Simulation summary

r2SCAN run on hcp zirconium, spin-orbit: if heavy finished: phonon-limited resistivity at 300 K along the best direction = 37.97 μΩ cm, ratio of the highest to the lowest resistivity by direction = 1.17, phonon-limited resistivity at 77 K by Ziman's formula in r2SCAN, with any correction for spin-orbit coupling = 7.96 μΩ cm, rise of the phonon-limited resistivity with temperature at 300 K in r2SCAN, with any correction for spin-orbit coupling = 0.350 % per K, Drude lifetime of the electrons at 300 K in r2SCAN, with any correction for spin-orbit coupling = 7.0 fs, plasma energy in r2SCAN, with any correction for spin-orbit coupling = 4.06 eV
r2SCAN run on N2Ti3Zn (P63/mmc) finished: energy of formation = -1.41 eV/atom
r2SCAN+rVV10 run on Ba2O3Sr (Immm) finished: net moment = 0.00 μB/atom
r2SCAN run on AlBCr (Cmcm) finished: ratio of the second-greatest to the greatest of the three principal plasma energies = 0.75, share of sunlight that a flat surface absorbs = 50 %, transmittance of daylight through a film 10 nm thick = 19.7 %, plasmonic quality −ε1/ε2 at 555 nm = 0.00, reflectance at 555 nm = 50 %, contrast of the reflectance between polarisations at 555 nm = 3 points
r2SCAN+U run on Ba2Co(SO3)3 (P-1) (remark: without scattering by spins) finished: lattice thermal conductivity along a at 300 K by the Boltzmann equation in r2SCAN+U = 1.19 W/(m K), lattice thermal conductivity along b at 300 K by the Boltzmann equation in r2SCAN+U = 0.86 W/(m K), lattice thermal conductivity along c at 300 K by the Boltzmann equation in r2SCAN+U = 1.10 W/(m K), lattice thermal conductivity in its best direction at 300 K by the Boltzmann equation in r2SCAN+U = 1.29 W/(m K), mean lattice thermal conductivity with one isotope of each element at 300 K by the Boltzmann equation in r2SCAN+U = 1.07 W/(m K)
DD-r2SCANH with spin-orbit coupling run on Ba2Ti11O24 (P1) finished: calculated band gap = 4.87 eV
r2SCAN+rVV10 run on SbSe2 (P-3m1) finished: net moment = 0.00 μB/atom
G0W0@PBEsol run on MnPtSb (F-43m) finished: lifetime of electrons at 2 eV by G0W0 from PBEsol = 6.3 fs, inelastic mean free path of electrons at 2 eV by G0W0 from PBEsol = 2.1 nm, inelastic mean free path of electrons at 5 eV by G0W0 from PBEsol = 0.8 nm, lifetime of holes at 2 eV by G0W0 from PBEsol = 6.6 fs, inelastic mean free path of holes at 2 eV by G0W0 from PBEsol = 1.7 nm, ratio of majority to minority electrons' paths at 2 eV by G0W0 from PBEsol = 4.6
r2SCAN run on GaPO4 (gallium orthophosphate) (C2221), (011)-oriented surface finished: ionization energy = 8.23 eV
derived from displacements and Berry phases for the dielectric response (r2SCAN+U) run on F4MnTl (C2/c) finished: lowest polar vibration = 37 cm⁻¹
r2SCAN run on Ce5Nb2O12 (C2/m) finished: volume = 14.8 Å³/atom
DD-r2SCANH with spin-orbit coupling run on Cu2MgS2Se2Si (C2) finished: calculated band gap = 2.73 eV
r2SCAN+rVV10 run on CuSb3Zr2 (P21/m) finished: bulk modulus = 92 GPa
r2SCAN+rVV10 run on CDy2F2(0001) (P-3m1) finished: surface energy = 0.57 J/m2
PBEsol run on In2AlN3 (Cmc21) finished: largest longitudinal piezoelectric stress coefficient = 1.36 C/m², largest longitudinal piezoelectric strain coefficient = 7.6 pC/N, largest longitudinal piezoelectric voltage coefficient = 59.2 mV m/N, largest piezoelectric shear coefficient = 10.0 pC/N, hydrostatic piezoelectric coefficient = 0.6 pC/N, largest coupling of a longitudinal thickness vibration = 5.7 %
r2SCAN run on LiGe3SbTe5 (Cm), (001) surface (remark: may be polar) finished: surface energy = 0.36 J/m2
r2SCAN0 run on Ba3Lu4O9 (R3) finished: energy of formation = -3.51 eV/atom
r2SCAN run on double perovskite cesium sodium indium chloride finished: density = 3.46 g/cm³, energy above competing phases = -18 meV/atom, cohesive energy = 3.24 eV/atom
AMSET without the carriers' screening of phonons (r2SCAN's bands fitted to HSE06's, with spin-orbit coupling) run on BaZnO2 (barium zincate) (P3121) finished: mobility of holes at 600 K by AMSET = 0.0 cm²/(V s), peak power factor with holes at 600 K by AMSET = 2.3 μW/(cm K²), Seebeck coefficient with 10¹⁹ holes per cm³ at 600 K by AMSET = 596 μV/K, peak figure of merit with holes at 600 K for an assumed lattice = 0.13, mobility of holes at 600 K by AMSET along the second-best axis = 0.0 cm²/(V s), rate at which polar phonons scatter holes in the pure crystal at 600 K = 651.7 per ps
r2SCAN+rVV10 run on rock-salt LaP (Fm-3m) finished: density = 5.09 g/cm³, energy above competing phases = -237 meV/atom, cohesive energy = 5.71 eV/atom, states at Fermi level = 0.02 per eV per atom; vs lab value: density 5.157 g/cm³ (X-ray), cohesive energy 1050 kJ/mol (heats of formation)
HSE06 run on CdGaSbTe (Pmn21) finished: calculated band gap = 1.05 eV
r2SCAN run on Ag4O4STe (P213) finished: bulk modulus = 44 GPa
r2SCAN run on Ga5P3Te3 (Pmm2) finished: volume = 24.9 Å³/atom
PBEsol run on AgBaO2 (P4/mmm) finished: energy of formation = -1.51 eV/atom